Computed values

According to r²SCAN+rVV10, a slab of hexagonal wurtzite Ga0.67Sc0.33N(0001) in contact on both sides with the B-terminated surface of short-circuited TiB2(0001) electrodes (film of 8 cation planes, ordered alloy, rarer cation arranged in zigzag chains, TiB2 in the AlB2 structure strained in-plane to the film, one polarization domain) (remark: not checked against measurements) has a mean out-of-plane polar cation-anion offset in the bulk of 0.58 Å.
According to r²SCAN+rVV10, a short-circuited TiN(111)/ZnO(0001)/TiN(111) capacitor with a wurtzite film and Ti-terminated electrodes (monodomain film 8 cation layers thick, rock-salt-type TiN strained into registry with it) (remark: not checked against measurements) has a mean out-of-plane polar cation-anion offset in the bulk of 0.63 Å.